Calculated properties

According to RPBE, a (001)-oriented film of MnP (manganese phosphide) (film thickness ~9 Å) has a total magnetic moment per atom of 0.92 μ_B/atom.